Computed values

amorphous 10:1:1 indium-gallium-zinc oxide, O atom (of a hydroxyl; neighbours In at 2.13 Å (which has 5 O), In at 2.16 Å (6 O); H at 0.986 Å; 0.99 Å from the defect) at interstitial H (charge -1; as a hydroxyl; nearest metals In at 2.4 Å, In at 2.5 Å, In at 2.7 Å, In at 2.9 Å and Ga at 3.2 Å) by DFT-r2SCAN (remark: such values missed their lab check; a learned potential made the glass; it may ionize in a larger cell; metals trap two of the electrons, and in HSE06 such forms are almost never as stable as charge +1; includes a lasting rearrangement of the glass) -> ¹⁷O QCC (C_Q) -4.18 MHz, EFG asymmetry parameter η 0.65
cluster of 3 Mg atoms on the clean β-Mo<sub>2</sub>N(001) surface, best structure from the search, no reaction with the substrate by r²SCAN+rVV10 (remark: this method missed its lab check; the slab's magnetism may be an artefact) -> −E<sub>form</sub> per atom of the adsorbed cluster, relative to isolated adatoms (positive = stable) 0.25 eV, binding energy of one atom to the rest of the adsorbed cluster, relative to an isolated adatom (positive if bound) 0.41 eV, formation energy per atom relative to the bulk metal -0.30 eV, average binding energy per atom of the supported cluster, free-atom reference (positive = bound) 2.12 eV
alpha-Al2O3 (R-3c), C on Al's site next to F on O's site, charge +1, spin 1/2, about C1 symmetry, nucleus: Al with 6 O at 1.77 to 2.15 Å, 3.12 Å from the atom with the most spin by DFT-HSE06 -> ²⁷Al quadrupolar coupling constant 7.60 MHz, EFG asymmetry parameter η 0.87, N↑ − N↓ in the atom's Voronoi cell 0.007 electrons, s-projected spin magnetization within the atom's PAW sphere 0.002 electrons, p-orbital spin population in the atom's PAW sphere 0.002 electrons, d-orbital spin population in the atom's PAW sphere 0.001 electrons
initially bare amorphous HfO2, then modified (added HCl: 10.0 per nm²), recoil ejection of HCl from the surface, kick along the outward normal to the group HCl as a whole, which has no covalent bonds to the surface and whose Cl lies 1.31 Å below the highest atom, 1.19 nm² cell at 0 K by DFT-r2SCAN (remark: a learned potential made the glass) -> Cl–H distance inside the group before the recoil kick 1.30 Å, H-Cl distance at its nearest contact with the surface (before the kick) 2.35 Å, total Bader charge of the group before recoil 0.00 e, q<sub>Bader</sub> of the kicked Cl (before the kick) -0.38 e